Formula; Space group; Theory; Remark; Electron band mass [mₑ]
VGaBa2O6; No. 225; DFT-LDA; -; 1.49
RhAgCs2F6; No. 225; r2SCAN meta-GGA; -; 0.97
NaAgHgGeSSe3; P1; TM; -; 0.13
AlAsSiSe; No. 156; DFT-LDA; -; 0.40
Ga2AlLaO6; No. 148; DFT (PBEsol); -; 0.41
Sn3Ge3N8; R-3m; DFT (PBEsol); -; 0.13
AlGaS3; No. 9; DFT (PBEsol); -; 0.30
Ca3CdO4; Pmmm; DFT (PBEsol); -; 0.34
AlInSrTe4; No. 125; r²SCAN+D3(BJ)-ATM; -; 0.24
SnK2SeTe; No. 11; BEEF-vdW; -; 0.38
NaAlSbH; P63mc; DFT (PBEsol); -; 0.27
BiP3O4F4; No. 1; rVV10; -; 0.79
ZrHfGe2O8; No. 119; mTASK; -; 0.66
BaSrGeSe4; Pm; v2-sregTM; doubtful; 0.41
Lu2Ba2O5; No. 123; mBJ; -; 0.79
Ba4AsBiO; No. 107; DFT (PBEsol); -; 0.17
SnCsTe2S; No. 1; r2SCAN meta-GGA; -; 0.38
Ag2NaKTe2; No. 164; HLE17; -; 0.15
Cs2GeF6; Fm-3m; r2SCAN meta-GGA; -; 0.62
Sr4SbBr5; No. 12; DFT (PBEsol); -; 0.44
ThCaRb2O4; No. 10; r²SCAN+rVV10; -; 0.66
IrSiSe; No. 14; GAM; -; 0.37
Bi4Rh4Se3S; No. 146; DFT (PBEsol); doubtful: the gap is so narrow that the bands may be inverted; 0.34
Mg5Se2Te3; No. 119; HSE06 hybrid DFT; -; 0.20